With GGA-PBEsol, we obtain for polar orthorhombic (Pca21) HfO2 with Gd on 6.25% of the cation sites and Nb on 6.25% of the cation sites (zero stress, single Hf28Gd2Nb2O64 SQS, single domain, axis 1 ∥ long axis, axis 3 ∥ P (fluorite reference)) (remark: not checked against measurements) a stress-form piezoelectric constant (e33) of -1.42 C m⁻², a stress-form piezoelectric constant (e31) of -1.70 C m⁻², a stress-form piezoelectric constant (e32) of -1.49 C m⁻², a stress-form piezoelectric constant (e15) of -0.24 C m⁻² and a stress-form piezoelectric constant (e24) of 0.74 C m⁻². With r²SCAN+rVV10, we obtain for an Al atom (bonded to H and 2 C) of gaseous hydridodimethylaluminium (AlHMe2) (molecule in isolation) a bonded Al–H distance of 1.59 angstrom and a bonded Al–C distance of 1.95 angstrom. With r²SCAN, we obtain for the point defect Mg_Zr in baddeleyite (ZrO2) (charge -2, atom: O with 2 Zr at 2.00 to 2.09 Å and 1 Mg at 2.08 Å, 2.1 Å from the defect) a ground-state Bader charge of O of -1.32 e and a Δq_Bader(O) relative to the pristine bulk of -0.02 e. With HISS, we obtain for the point defect S_Si in 4H-SiC (quasi-cubic Si site, spin moment 0 μB in charge state +2 and 1 μB in charge state +1) (remark: the same atoms are lower as another defect; from an extrapolated curve; such barriers missed their lab check, and real ones can be far lower) a classical electron capture barrier at charge +2 from the configuration coordinate diagram of 0.01 eV, an electron capture barrier from Marcus theory (initial charge state +2) of 0.00 eV and a ΔEb for h⁺ capture (Marcus), initial charge state +1 of 0.17 eV. With LDA, we obtain for a bilayer of α-In2Se3-type Ga2S3 (fourfold side down) on α-In2Se3-type Ga2S3 (fourfold side up) sliding from AcBbA BaAcB to AcBbA CbBaC stacking (registry given bottom first, anions in caps) (remark: not checked against measurements; a change to the β form may be easier than sliding) a sliding barrier (out of AcBbA CbBaC stacking) of 13.83 meV per unit cell, a sliding barrier per area (out of AcBbA CbBaC stacking) of 1.264 meV/Å² and a sliding barrier (out of AcBbA BaAcB stacking) of 13.75 meV per unit cell. With CCSD(T)//ωB97X-D3(BJ), we obtain for gaseous Nb(SH) (name: (sulfanyl)niobium) (remark: not checked against measurements; spin-contaminated) an EA_v of 1.03 eV. With harmonic transition-state theory on RPBE//rev-vdW-DF2, we obtain for acac ligand fragmentation (acac* → CH3C(O)CHC(CH2)O* + H*) on Ni(111) (acac: acetylacetonate) a log₁₀ of the forward rate constant kf (s⁻¹) at 200 °C of 7.9, a log₁₀ of the forward rate constant kf (s⁻¹) at 300 °C of 8.9, a log₁₀ of the forward rate constant kf (s⁻¹) at 400 °C of 9.7 and a 300 °C reverse rate constant per site at unit coverages, log10(k/s⁻¹) of 8.4. Calculations on SiCl3I_ads → SiCl2I_ads + Cl_ads on silicon-terminated CoSi2(111) with harmonic transition-state theory on r²SCAN+rVV10//rev-vdW-DF2 (remark: the same calculation in rev-vdW-DF2 missed its lab check on barriers) yield a log₁₀ of the forward rate constant kf (s⁻¹) at 200 °C of -0.5, a log₁₀ of the forward rate constant kf (s⁻¹) at 300 °C of 1.9, a log₁₀ of the forward rate constant kf (s⁻¹) at 400 °C of 3.7, a 300 °C reverse rate constant per site at unit coverages, log10(k/s⁻¹) of -7.4 and a base-10 logarithm of the reactive sticking coefficient at 300 °C of -10.8. Calculations on the reaction Ru(cymene)(tmm)(g) + 38 O3(g) → Ru(s) + 14 CO2(g) + 38 O2(g) + 10 H2O(g) (cymene: p-cymene, tmm: trimethylenemethane) with RPBE//rev-vdW-DF2 (remark: this method missed its lab check, putting depositions too far uphill) yield a ΔE_rxn (electronic) of -134.08 eV, a thermodynamic driving force as ΔG of reaction at 200 °C, each gas at 1 bar of -149.40 eV, a thermodynamic driving force as ΔG of reaction at 300 °C, each gas at 1 bar of -152.72 eV and a thermodynamic driving force as ΔG of reaction at 400 °C, each gas at 1 bar of -155.96 eV. Calculations on the reaction [TiO(H2O)5]²⁺ ⇌ [Ti(OH)3(H2O)3]⁺ + H⁺ in aqueous solution with PBE0-D3(BJ)/SMD//B3LYP-D4 with no outer waters and a literature proton hydration energy (remark: the same calculation in ωB97M-V/SMD missed its lab check; the method's mean absolute error on like measurements is 4.1 log units) yield a pKa (25 °C) of -3.6. Calculations on Ge on Si's site next to Zn on Si's site in diamond cubic Si in Fd-3m (charge +1, spin 3/2, about C3v symmetry, nucleus: Si with 4 Si at 2.35 to 2.36 Å, 3.82 Å from the atom with the most spin, mean of 3 alike) with PBEsol on HSE06 geometries (remark: the ground state is unsure; probably depends on the cell's size; sensitive to the k-mesh) yield a Voronoi spin population of the atom of 0.036 electrons. Calculations on the F_i–F_O center in InGaZnO4 in P2/m (Ga and Zn ordered in rows, charge 0, on the O site with 2 Ga at 1.89 to 1.90 Å and 2 Zn at 1.99 to 2.34 Å, atom: F with 2 Ga at 1.83 to 1.98 Å and 1 F at 2.24 Å, part of the defect) with PBEsol ΔSCF on r²SCAN geometries (remark: such values missed their lab check, which had only other elements) yield a F 1s core-level shift with respect to F_O in the +1 charge state of -0.55 eV. With DD-RSH-CAM, we obtain for the point defect Hf_Ca in α-CaF2 (remark: spin-orbit coupling matters here, and is left out; less sure for a partly filled d or f shell; a charge may not be stable; the host's gap may be too wide) a (+1/0) donor level above the valence band of 11.25 eV, a (+1/0) donor level below the conduction band of 2.10 eV, a (0/−1) acceptor level above the valence band of 11.47 eV and a (0/−1) acceptor level below the conduction band of 1.87 eV. With r²SCAN+rVV10, we obtain for the reaction AsH3(g) → AsH2* + H* (dissociative adsorption; AsH2 goes to the Ga atom and H to the As atom) at a threefold atom at the trench's edge and the dimer atom that it bears (bare Ga and bare As) on GaAs(001)-β2(2×4), clean (periodic surface cell, 2.55 nm²) a transition-state interatomic distance of the As–Ga bond made in the reaction of 2.49 angstrom, a transition-state interatomic distance of the H–As bond made in the reaction of 1.86 angstrom, a TS bond length of the As–H bond that is cleaved of 1.79 angstrom and a lower bound on ν‡ (imaginary mode, absolute value) of 853 cm^-1. Calculations on the reaction O-[C3H9Si]* + Hf(NEtMe)4 → O-Hf(NEtMe)3* + [C3H9Si]NEtMe (Hf(NEtMe)4 = tetrakis(ethylmethylamido)hafnium) at a full inhibitor layer of (dimethylamino)trimethylsilane (bound by SiMe3(NMe2) + H* → SiC3H9* + C2H7N; 2.8 per nm²) on amorphous SiO2 surface bearing 4.1 OH groups per nm² (supercell area 1.45 nm², p_gas = 10 Pa) with transition-state theory on rev-vdW-DF2//r²SCAN+rVV10 (remark: not checked against measurements; a higher saddle may lie on the way; from a constrained structure, not a true saddle; one patch of a glass that a learned potential made; the slab has a lower form; with estimated vibrations) yield a base-10 logarithm of the per-site net rate in s⁻¹ at 150 °C, assuming no competing reactions of -34.6, a base-10 logarithm of the per-site net rate in s⁻¹ at 250 °C, assuming no competing reactions of -29.6 and a base-10 logarithm of the per-site net rate in s⁻¹ at 350 °C, assuming no competing reactions of -26.1. Calculations on dysprosium-doped HfO2 in the polar Pca2_1 phase, Dy on 18.8% of cation sites with compensating V_O on 4.69% of O sites (stress-free, Hf26Dy6O61 SQS supercell, one configuration) with r²SCAN (remark: not checked against measurements; the polar phase is strongly distorted) yield a unit-cell dimension a of 5.231 angstrom, a b-axis lattice parameter of 5.113 angstrom and a lattice parameter c of 5.138 angstrom.